DFT results

When a Zn atom (bonded to 4 O; 3.06 Å from the defect) at an O vacancy holding one H (charge -1; as H on metal; the missing O was bonded to 1 In, 1 Ga and 1 Zn; nearest metals In at 1.7 Å, Zn at 1.8 Å, Ga at 2.3 Å, In at 3.7 Å and In at 4.2 Å) in underdense amorphous InGaZnO4 of density 4.75 g/cm³ is calculated with DFT (r2SCAN) (remark: such values missed their lab check; a learned potential made the glass; metals trap two of the electrons, and in HSE06 such forms are almost never as stable as charge +1), the ⁶⁷Zn C_Q is 26.0 MHz and the quadrupole asymmetry parameter η is 0.66.